Simulation summary

Q: What does r2SCAN give for δ-WC?
A: The density of electronic states g(E) within roughly 0.4 eV on either side of the Fermi level is 0.144 states/eV per atom.

Task: estimate the HSE06+D3(BJ) result for trigonal Mo3 S4 Te4 Ti1 in P3m1 (under uniaxial strain of -1% in the [11-20] direction).
Answer: density of electronic states g(E) within roughly 0.4 eV on either side of the Fermi level 0.181 states/eV per atom, strain energy 0.593 meV atom⁻¹ and axial stress under uniaxial loading (tensile positive) -1.201 GPa

Task: estimate the LDA result for tetragonal Al1 C2 Hf2 In1 Sc4 in I4/mmm.
Answer: density of electronic states g(E) within roughly 0.4 eV on either side of the Fermi level 0.411 states/eV per atom

Q: What does r2SCAN+SOC give for paramontroseite VO₂ (+5.4% shear, axes [001] and [100])?
A: The density of electronic states g(E) within roughly 0.4 eV on either side of the Fermi level is 0.417 states/eV per atom, the maximum site-projected spin moment is 1.109 μ_B and the maximum on-site orbital magnetic moment (absolute value) is 0.020 μ_B.

Task: estimate the r2SCAN result for monoclinic Al2 Ca2 Cd3 Ga2 Zn1 in C2.
Answer: density of electronic states g(E) within roughly 0.4 eV on either side of the Fermi level 0.329 states/eV per atom, maximum zone-centre phonon frequency ω_max of the modelled cell 262.8 cm^-1 and enthalpy of mixing ΔH_mix from the Imm2 end members CaZn₂GaAl and CaCd₂GaAl 5.887 meV atom⁻¹

Task: estimate the r2SCAN result for PdCuSn4 in P4/mmm.
Answer: density of electronic states g(E) within roughly 0.4 eV on either side of the Fermi level 0.379 states/eV per atom and maximum zone-centre phonon frequency ω_max of the modelled cell 159.7 cm^-1

Task: estimate the SCAN result for tetragonal Au1 Ni2 Si1 in I4/mcm.
Answer: density of electronic states g(E) within roughly 0.4 eV on either side of the Fermi level 0.507 states/eV per atom

Task: estimate the r2SCAN result for rhombohedral Al3 Fe1 Zr2 in R-3m.
Answer: density of electronic states g(E) within roughly 0.4 eV on either side of the Fermi level 0.710 states/eV per atom, electron spin polarization in an energy window around E_F 5.41 % and maximum site-projected spin moment 2.635 μ_B

Task: estimate the SG4 result for NbZr5C6 in P-3m1 (on the lattice of NbTi5C6).
Answer: density of electronic states g(E) within roughly 0.4 eV on either side of the Fermi level 0.205 states/eV per atom

Q: What does HSE06 give for tetragonal Ga3 In2 Si1 Y6 in I4mm?
A: The density of electronic states g(E) within roughly 0.4 eV on either side of the Fermi level is 0.540 states/eV per atom.

Q: What does r2SCAN+D3(BJ) give for HfTaSeTe3 in P1?
A: The density of electronic states g(E) within roughly 0.4 eV on either side of the Fermi level is 0.468 states/eV per atom and the maximum zone-centre phonon frequency ω_max of the modelled cell is 215.4 cm^-1.

Q: What does r2SCAN+D3(BJ)-ATM give for trigonal S5 Te3 Ti4 in P3m1 (under uniaxial strain of +1.2% in the [11-20] direction)?
A: The density of electronic states g(E) within roughly 0.4 eV on either side of the Fermi level is 0.470 states/eV per atom, the strain energy is 0.842 meV atom⁻¹ and the axial stress under uniaxial loading (tensile positive) is 1.122 GPa.

Q: What does HSE06 give for orthorhombic Al1 As1 S3 Sc3 in Immm?
A: The density of electronic states g(E) within roughly 0.4 eV on either side of the Fermi level is 0.355 states/eV per atom, the maximum zone-centre phonon frequency ω_max of the modelled cell is 332.6 cm^-1 and the enthalpy of mixing ΔH_mix from the I4/mmm end members Sc₄AsS₃ and Al₄AsS₃ is 38.59 meV atom⁻¹.

Task: estimate the rev-vdW-DF2 result for WMoSi4C6 in P3m1.
Answer: density of electronic states g(E) within roughly 0.4 eV on either side of the Fermi level 0.326 states/eV per atom

Task: estimate the PBEsol result for orthorhombic Ba1 Ge2 Ni2 in Fmmm.
Answer: density of electronic states g(E) within roughly 0.4 eV on either side of the Fermi level 0.645 states/eV per atom and maximum zone-centre phonon frequency ω_max of the modelled cell 260.6 cm^-1

Task: estimate the BEEF-vdW result for rhombohedral C1 In1 Nb2 in R3m.
Answer: density of electronic states g(E) within roughly 0.4 eV on either side of the Fermi level 0.416 states/eV per atom

Q: What does PBEsol give for trigonal Co9 Ta2 Ti1 in P-3m1 (+3% biaxial strain in (0001), no Poisson relaxation)?
A: The density of electronic states g(E) within roughly 0.4 eV on either side of the Fermi level is 1.327 states/eV per atom, the strain energy is 38.12 meV atom⁻¹ and the avg. in-plane stress (+ = tension) is 16.44 GPa.

Task: estimate the PBEsol+SOC result for orthorhombic Co2 Gd1 Lu1 Si2 in Imma.
Answer: density of electronic states g(E) within roughly 0.4 eV on either side of the Fermi level 0.798 states/eV per atom, maximum site-projected spin moment 6.829 μ_B and maximum on-site orbital magnetic moment (absolute value) 0.025 μ_B

Task: estimate the r2SCAN+rVV10 result for tetragonal In1 Nb3 in P4/mmm.
Answer: density of electronic states g(E) within roughly 0.4 eV on either side of the Fermi level 0.603 states/eV per atom

Task: estimate the rSCAN result for A15 Mo₃Ge in Pm-3n.
Answer: density of electronic states g(E) within roughly 0.4 eV on either side of the Fermi level 0.482 states/eV per atom

Task: estimate the LAK result for Pt3Ge2 in Cmcm.
Answer: density of electronic states g(E) within roughly 0.4 eV on either side of the Fermi level 0.357 states/eV per atom

Q: What does HSE06 give for tetragonal Ge1 Mo2 Si7 W2 in I4mm?
A: The density of electronic states g(E) within roughly 0.4 eV on either side of the Fermi level is 0.066 states/eV per atom and the enthalpy of mixing ΔH_mix from the P4/mmm end members WMoGe₄ and WMoSi₄ is 8.287 meV atom⁻¹.

Q: What does optB88-vdW give for monoclinic Au2 P2 S3 Se1 in Cm?
A: The density of electronic states g(E) within roughly 0.4 eV on either side of the Fermi level is 0.142 states/eV per atom.

Q: What does r2SCAN give for tetragonal Ge3 Si1 V4 Zr4 in I4mm?
A: The density of electronic states g(E) within roughly 0.4 eV on either side of the Fermi level is 0.472 states/eV per atom.

Q: What does LDA give for tetragonal Cu1 Nb2 in P4/nmm?
A: The density of electronic states g(E) within roughly 0.4 eV on either side of the Fermi level is 0.772 states/eV per atom.

Q: What does HSE06 give for orthorhombic Cr3 Ir2 Pt1 Zr6 in Cmmm?
A: The density of electronic states g(E) within roughly 0.4 eV on either side of the Fermi level is 0.524 states/eV per atom, the electron spin polarization in an energy window around E_F is -36.09 % and the maximum site-projected spin moment is 3.267 μ_B.

Task: estimate the r2SCAN+rVV10 result for tetragonal Nb1 Ni1 in P4/nmm.
Answer: density of electronic states g(E) within roughly 0.4 eV on either side of the Fermi level 0.660 states/eV per atom

Q: What does HSE06 give for La3Y3Zn3AlGa2 in Imm2?
A: The density of electronic states g(E) within roughly 0.4 eV on either side of the Fermi level is 0.565 states/eV per atom and the enthalpy of mixing ΔH_mix from the F-43m end members LaYZnAl and LaYZnGa is -0.469 meV atom⁻¹.

Q: What does vdW-DF3-opt1 give for trigonal Hf5 S2 Se6 Te2 in P3m1?
A: The density of electronic states g(E) within roughly 0.4 eV on either side of the Fermi level is 0.216 states/eV per atom.

Task: estimate the revTPSS result for monoclinic Mo1 Re2 S5 Te1 in Cm.
Answer: density of electronic states g(E) within roughly 0.4 eV on either side of the Fermi level 0.436 states/eV per atom

Task: estimate the r2SCAN result for tetragonal Ga1 In5 S8 in I-4.
Answer: density of electronic states g(E) within roughly 0.4 eV on either side of the Fermi level 0.250 states/eV per atom

Task: estimate the HSE06 result for monoclinic Ge1 Sc2 Se1 in C2/m.
Answer: density of electronic states g(E) within roughly 0.4 eV on either side of the Fermi level 0.141 states/eV per atom